DFT results

Ar + Zn system (two neutral atoms in free space), lowest electronic state found, unrestricted calculation / scalar-relativistic r2SCAN / net number of unpaired spins (0.2 Å apart): 2 / net number of unpaired spins (0.25 Å apart): 0.00 / net number of unpaired spins (0.3 Å apart): 0.00 / net number of unpaired spins (0.35 Å apart): 0.00 / net number of unpaired spins (0.4 Å apart): 2 / net number of unpaired spins (0.45 Å apart): 2
Ne + I system (two neutral atoms in free space), lowest electronic state found, unrestricted calculation / scalar-relativistic r2SCAN / net number of unpaired spins (1.1 Å apart): 1 / net number of unpaired spins (1.2 Å apart): 1 / net number of unpaired spins (1.3 Å apart): 1 / net number of unpaired spins (1.4 Å apart): 1 / net number of unpaired spins (1.5 Å apart): 1 / net number of unpaired spins (1.6 Å apart): 1
an isolated pair of neutral K and Ir atoms, lowest electronic state found, spin-unrestricted / scalar-relativistic r2SCAN / net number of unpaired spins (0.3 Å apart): 0.00 / net number of unpaired spins (0.35 Å apart): 0.00 / net number of unpaired spins (0.4 Å apart): 0.00 / net number of unpaired spins (0.45 Å apart): 0.00 / net number of unpaired spins (0.5 Å apart): 0.00 / net number of unpaired spins (0.6 Å apart): 0.00
Br + Ru system (two neutral atoms in free space), lowest electronic state found, unrestricted calculation / scalar-relativistic r2SCAN / net number of unpaired spins (1.3 Å apart): 1 / net number of unpaired spins (1.4 Å apart): 1 / net number of unpaired spins (1.5 Å apart): 3 / net number of unpaired spins (1.6 Å apart): 3 / net number of unpaired spins (1.8 Å apart): 3 / net number of unpaired spins (2 Å apart): 3